DFT results

With AM05, we obtain for monoclinic InGa$_{2}$Al$_{2}$Sb$_{2}$As$_{3}$ (Cm) (remark: doubtful: it includes the strain energy of another functional's geometry) a mixing enthalpy with respect to Cm InGa$_{2}$Al$_{2}$Sb$_{5}$ and Cm InGa$_{2}$Al$_{2}$As$_{5}$ of 14.42 meV atom⁻¹.